{"formula": "Rb₄Au₂O", "sg": "I4/mmm, #139", "xc": "DFT-r2SCAN", "dNN(Rb–O) [Å]": 2.68, "dNN(Rb–Au) [Å]": 3.52}
{"formula": "SrNiCu₂", "sg": "R3m, #160", "xc": "DFT-r2SCAN", "dNN(Ni–Cu) [Å]": 2.40, "nearest-neighbour spacing d(Cu–Cu) [Å]": 2.41, "dNN(Sr–Ni) [Å]": 2.88}